According to r2SCAN, from the Fermi surface, HfCu5Al7 (Imm2) has a directionally averaged Drude plasma energy of 4.17 eV.